| Formula | Symmetry | System | Functional | Remark | Result |
|---|---|---|---|---|---|
| Si$_3$N$_4$ (amorphous, surface NH$_2$: 4.3 nm⁻², surface NH: 4.3 nm⁻²) | - | etch step (*N)2(*NH)Si(NH2) + HF(g) → (*N)2(*NH)SiF + NH3(g) (HF replacing NH2), four-coordinate Si site, Si-N = 1.71/1.71/1.81/1.85 Å in the initial state, 1.71 Å bond dissociates, 1.16 nm² periodic cell | HSE06-D3(BJ)//r²SCAN+rVV10 | not checked against measurements; one patch of a glass that a learned potential made; one site of one small amorphous model; the surface is metastable, as it has a lower form | E$_{ads}$ of the reactant (negative if bound) -0.62 eV; reaction energy ΔE at the most favourable site found (isolated reactants to isolated products) -0.89 eV |
| Ru (0001), bare | - | reaction Ru(dmbd)(CO)3 → Ru(dmbd)(CO)2* + CO* (Ru(dmbd)(CO)3 = tricarbonyl(2,3-dimethylbutadiene)ruthenium) at a full inhibitor layer of butylphosphonic acid (bound by BuPO3H2 → PC4H10O3* + ½ H2; 5.7 per nm²), A = 1.57 nm², P = 10 Pa | transition-state theory on rev-vdW-DF2//r²SCAN+rVV10 | not checked against measurements; a surface atom is drawn up, over an unknown barrier; from a constrained structure, not a true saddle; includes a rearrangement of the surface; other bonds change too; the reference layer relaxed to a lower form; the top may be a constrained point on the way into the layer; with estimated vibrations | activation energy for reaction out of the adsorbed state from the Arrhenius equation at 250 °C 5.99 eV; log10 k$_{fwd}$ (k$_{fwd}$ in s⁻¹, adsorbed reactant) at 250 °C -45.9; log10 of the reaction probability per surface collision at 250 °C -60.2 |
| α-alumina | - | Fe-on-Al substitution (Fe$_\text{Al}$), charge state -1, total spin 2, approximate point group C1 | DD-PBE0 on HSE06 geometries | - | total aluminum spin population 0.01 electrons; total iron spin population 3.69 electrons; total oxygen spin population 0.30 electrons |
| bare TiN(100) surface | - | reaction [C4H4N]* + Ru(tmm)(CO)3 → [C4H4N]Ru(tmm)(CO)2* + CO (Ru(tmm)(CO)3 = tricarbonyl(trimethylenemethane)ruthenium) at a full inhibitor layer of pyrrole (bound by pyrrole → C4H4N* + ½ H2; 3.9 per nm²), less one molecule per cell,, 1.78 nm² periodic slab model | r²SCAN+rVV10 | an unconfirmed saddle | r‡(Ru–N) for the reacting atoms 2.75 Å; r‡(Ru–C) for the reacting atoms 2.81 Å |
| reaction Si(OSiH$_3$)$_3$-OH + HF + H$_3$PO$_4$ (aq, Si-O cleavage, SiO$_2$ cluster model) | - | 3 additional explicit water molecules, 1 M preassociated etchant, associative pathway | PBE0-D3(BJ)/SMD//B3LYP-D4 | this method missed its lab check | ΔG(separated reactants → product complex) at 25 °C 25.1 kJ/mol |
| Fd-3m diamond doped to a level of 2.8×10²¹/cm³ by replacing 1.56% of its C with N | - | neutral dopants in a periodic supercell, lattice constants fixed at the undoped r2SCAN values, 3m site symmetry, without SOC | LAK on r²SCAN geometries | not checked against measurements; other states lie between the host-like edges | calculated bandgap shift upon doping, measured between the host-like band edges -0.081 eV |
| amorphous In-Ga-Zn oxide (In:Ga:Zn = 3:1:2) | - | nearest metal to an H on metal at interstitial H (charge -1) | r²SCAN ΔSCF | not checked against measurements; a learned potential made the glass; without the cell's charged background, about 0.2 eV higher per unit of positive charge; some sites aren't minima in HSE06; some sites include a lasting rearrangement of the glass; most sites probably have a lower form | mean Zn 2p binding-energy shift of the 4 sites coordinated by 3 O and 1 H, referenced to the mean for Zn in the defect-free film -0.06 eV; mean Zn 2p binding-energy shift of the 6 sites coordinated by 4 O and 1 H, referenced to the mean for Zn in the defect-free film 0.09 eV |
| gas-phase reaction Cu(acac)2 → Cu(CH3C(O)CHCO)(acac) + CH3 | - | acac: acetylacetonate | PBE0-D3(BJ) | not checked against measurements | enthalpy change for the reaction at 298 K 323.3 kJ/mol; ΔS$_{rxn}$ (298 K, 1 bar) 184 J/(mol K) |
| one Zn atom on free-standing graphene with a divacancy whose 4 rim atoms each carry one H | - | - | rev-vdW-DF2 on r²SCAN+rVV10 geometries | the same calculation in r2SCAN+rVV10 missed its lab check | E$_b$ at the lowest-energy site, relative to the free atom (positive = bound) 0.15 eV; transition-state energy relative to the isolated atom, for passage through the sheet 2.73 eV; lowest-energy-site energy with respect to an adatom on the pristine monolayer -0.03 eV; ΔE$_{TS}$ for passing through the sheet (ref. adatom on pristine sheet) 2.86 eV |
| ZrSi (zirconium monosilicide) | #63 | off-center N_Si | PBEsol | not checked against measurements | defect formation energy relative to the lowest-energy N site at the Zr-rich limit where a native defect becomes spontaneous 0.00 eV; defect formation energy relative to the lowest-energy N site at the Si-rich limit where a native defect becomes spontaneous 1.64 eV; relative formation energy of N (most stable site = 0) at chemical potentials midway between the two limits 0.00 eV |
| one Sb atom on substrate-free monolayer 1H-WSe$_2$ with one vacant W site | - | - | HSE06+rVV10 on r²SCAN+rVV10 geometries | not checked against measurements; assumes that the spin changes freely; leaving the opening costs more | barrier to cross the sheet from its most stable binding site 2.79 eV |
| gas-phase dissociation Ti(OMe)3(SMe) → Ti(OMe)3 + SMe | - | - | r²SCAN-D4//ωB97X-D3(BJ) | not checked against measurements | D_0 3.05 eV |
| CH$_3$NCH$_2$ on the γ-TiAl(110) surface terminated by Al | - | - | rev-vdW-DF2 | - | shortest C–Al bond length between adsorbate and surface 2.18 Å; shortest C–Ti bond length between adsorbate and surface 2.38 Å; shortest H–Ti bond length between adsorbate and surface 2.02 Å; shortest N–Al bond length between adsorbate and surface 1.93 Å; shortest N–Ti bond length between adsorbate and surface 2.20 Å; longest carbon-hydrogen bond length in the adsorbate 1.15 Å |
| the aqueous equilibrium [WO2(OH)2(H2O)2] + C4H6O6 ⇌ [WO(C4H4O6)(OH)2(H2O)] + 2 H2O | - | ligand, in any protonation state: L-tartrate | ωB97M-V/SMD//B3LYP-D4 with 12 explicit outer waters | not checked against measurements, and ωB97M-V/SMD's mean absolute error on binding constants is 1.8 log units | decadic logarithm of K$_{eq}$ at 25 °C 2.8; standard molar Gibbs energy of reaction at 25 °C -16.1 kJ/mol |
| C on O's site in a stack of monoclinic HfO2(001) between TaN(001) electrodes | - | 2.2 Å from the electrode's outer plane at interface 1, at a site bonded to 2 Hf + 1 Ta, 7.5×10¹³ per cm² | LAK | one site in one model; unstable Bader basins | Bader electron transfer from the defect to the electrode -0.66; carbon Bader charge -1.98 e |
| SiH$_3$N(C(CH$_3$)(NCH$_3$))(CH$_3$) adsorbed on the mixed Ni/Si-terminated NiSi(111) surface | - | - | detailed balance with unit sticking on r²SCAN+rVV10//rev-vdW-DF2 | the same calculation in rev-vdW-DF2 missed its lab check on binding energies; some starts fell apart, so it may be short-lived | log₁₀ of the desorption rate coefficient in s⁻¹ at 200 °C -7.2; log₁₀ of the desorption rate coefficient in s⁻¹ at 300 °C -2.2; log₁₀ of the desorption rate coefficient in s⁻¹ at 400 °C 1.3 |
| amorphous InGaZnO_x (In/Ga/Zn molar ratio 1/1/2) | - | O atom (bonded to 2 In and 1 Ga; 3.79 Å from the defect) at interstitial H (charge -1; as a hydroxyl; nearest metals Zn at 2.4 Å, Zn at 2.4 Å, Zn at 2.5 Å, Ga at 2.8 Å and In at 3.0 Å) | LAK on r²SCAN geometries | such values missed their lab check; a learned potential made the glass; it may ionize in a larger cell; metals trap two of the electrons, and in HSE06 such forms are almost never as stable as charge +1 | ¹⁷O quadrupole coupling constant (C_Q) 3.36 MHz |
| aqueous conversion of [Y(C2H5O7P2)(OH)(H2O)6]⁻ (dodecahedral, singlet, ligand bound by 1 phosphoryl O, protonated at alcohol O and phosphoryl O) to [Y(C2H5O7P2)(OH)(H2O)4]⁻ (dodecahedral, singlet, ligand bound by 3 phosphoryl O, protonated at alcohol O and phosphoryl O) | - | balanced by liquid water; ligand, in any protonation state: 1-hydroxyethane-1,1-diphosphonate | LC-ωPBE-D3(BJ)/SMD//B3LYP-D4 with no outer waters | not checked against measurements | ΔG⦵ at 25 °C -24.5 kJ/mol |
| zero-bias junction of FE Hf$_{0.5}$Zr$_{0.5}$O$_2$(001) (Pca2_1) with Ti-terminated TiN(111) on both sides | - | 8 cation planes thick, ordered alloy, rock-salt TiN strained to fit the film, abrupt single-domain model, polarization counted from cubic fluorite, with 1/6 O added for each outermost cation at its top interface | PBEsol on r²SCAN+rVV10 geometries | not checked against measurements; sensitive to spin | change in mean electron barrier of both interfaces on polarization reversal (P$_{up}$ − P$_{down}$) 0.18 eV |
| gas-phase dissociative ionization e⁻ + AlH(NEtMe2) → Al(NEtMe2) + H⁺ + 2 e⁻ | - | - | CCSD(T)//ωB97X-D3(BJ) | not checked against measurements | thermochemical threshold at 0 K 16.75 eV |
| methylated amorphous SiO2 (a model of SiOCH), with 2.8 Si-CH3 and 1.4 OH per nm², carrying the product of O-H* + Ru(EtCp)2 → O-Ru(EtCp)* + EtCpH | - | H2 adsorbed, 1.45 nm² cell | transition-state theory on HSE06-D3(BJ)//r²SCAN+rVV10 | not checked against measurements; one patch of a glass that a learned potential made; the precursor's own reaction is doubtful; the slab may have a lower form | Arrhenius parameter E$_a$ of molecular desorption at 250 °C 0.43 eV; log10 of the molecular desorption rate constant in s⁻¹ at 150 °C 10.1; log10 of the molecular desorption rate constant in s⁻¹ at 250 °C 11.1; log10 of the molecular desorption rate constant in s⁻¹ at 350 °C 11.8; log10 of the molecular desorption rate constant in s⁻¹ at 450 °C 12.2 |
| single gas-phase pair of neutral S and Xe atoms | - | xenon projectile, sulfur target at rest, energies in the laboratory system, classical scattering by the repulsive branch of the lowest state identified | scalar-relativistic r²SCAN | not checked against measurements | S$_n$(E = 510 eV) 762 eV Å²; S$_n$(E = 1529 eV) 1350 eV Å²; S$_n$(E = 5095 eV) 2210 eV Å²; S$_n$(E = 15286 eV) 3160 eV Å² |
| gas-phase reaction [Lu(OMe)3]2 → 2 Lu(OMe)3 | - | - | ωB97M(2)//PBE0-D3(BJ) | not checked against measurements | heat of dissociation at 298 K 287.2 kJ/mol |
| gas-phase reaction Al(C2H5)2(dmap) → Al(CH3N(CH3)CHCH(CH3)O)(C2H5) + C2H6 | - | dmap: 1-dimethylamino-2-propoxide | PBE0-D3(BJ) | the same calculation in ωB97M-V missed its lab check on main-group barriers | activation enthalpy ΔH‡ at 298 K, one step 239.5 kJ/mol; entropy of activation at 298 K and 1 bar for a single step 1 J/(mol K) |
| RhSi | Pnma | (110) surface, outer planes as cut: Si/Rh2/Si/Si at depths of 0.0/0.5/1.0/1.4 Å, axes: 5.6 × 3.1 × 6.4 Å | optB88-vdW//rev-vdW-DF2 | not checked against measurements | specific surface energy 2.05 J m⁻² |
| InGaZnO4 | P2/m | interstitial N, Ga and Zn ordered in rows, charge +1, spin 1, about Cs symmetry, nucleus: O with 1 Zn at 2.00 Å and 3 In at 2.14 to 2.17 Å, 2.84 Å from the atom with the most spin, mean of 2 alike | r²SCAN on HSE06 geometries | this charge is never the stable one; in a test radical the isotropic part was over 25% off the all-electron value | a$_{iso}$(¹⁷O) -4.28 MHz; anisotropic ¹⁷O hyperfine coupling constant b (A∥ = a + 2b) -2.26 MHz |
| gaseous Rh(iPr-amd)⁺ | - | doublet, cation of: (N,N'-diisopropylacetamidinato)rhodium | ωB97M-V//ωB97X-D3(BJ) | - | ΔE$_{elec}$ (quartet − doublet) 0.48 eV |
| Ir(111) with an adatom | - | reaction Ir(hfac)3* → Ir(hfac)3(g) at the added Ir atom (originally bonded to 3 Ir), 1.59 nm² cell | r²SCAN+rVV10 | not checked against measurements | energy required for desorption of the etch product 3.80 eV |
| bixbyite In2O3 | Ia-3 | interstitial Au | r2SCAN | the spin is unsure; a lower state may be missing | N$_{unpaired}$ (q = +4) 1; N$_{unpaired}$ (q = +2) 1; N$_{unpaired}$ (q = +1) 0.0; μ_Au in the PAW sphere at defect charge state q = +4 0.26 μB; μ_Au in the PAW sphere at defect charge state q = +2 0.33 μB |
| gas-phase dissociative electron attachment e⁻ + GeMe(SiH3) → Ge(SiH3)⁻ + CH3 | - | - | B2GP-PLYP-D3(BJ)//ωB97X-D3(BJ) | not checked against measurements | thermochemical threshold at 0 K 1.04 eV |
| amorphous HfO2 with 6.7 F per nm² | - | etch step *HfF5 + *O + HF(g) + H2O(g) → *HfF5-F + *O-H + H2O(g) (HF splitting its H-F bond over HfF5 and O, with H2O as the proton's relay), at a site where one Hf atom starts bonded to F at 1.89, F at 2.06, F at 2.09, F at 2.15, F at 2.16, O at 1.96 Å, 1.19 nm² cell | rev-vdW-DF2//r²SCAN+rVV10 | not checked against measurements; a barrierless path may exist; a higher saddle may lie on the way; a lower path may exist; one patch of a glass that a learned potential made; one site of one small amorphous model; the saddle may be that of another motion; the surface is metastable, as it has a lower form | barrier height measured from the adsorbed state 0.80 eV; saddle-point energy relative to the separated reactants -0.93 eV; reverse barrier from the adsorbed products 0.46 eV |
| the reaction Rh(CH2CHCH2)3(g) + 9/2 N2H4(g) → Rh(s) + 6 HCN(g) + 15/2 H2(g) + 3/2 N2(g) + 3 CH4(g) | - | - | ωB97M-V with measured sublimation enthalpies | this method missed its lab check | enthalpy change of the reaction at 298 K -0.54 eV |